DFT results

r2SCAN run on orthorhombic Ag3Sn finished: states at Fermi level with spin-orbit coupling = 0.26 per eV per atom
r2SCAN run on HfZrMnSi2 (space group C2/m) finished: states at Fermi level with spin-orbit coupling = 0.45 per eV per atom, cohesive energy with spin-orbit coupling = 5.61 eV/atom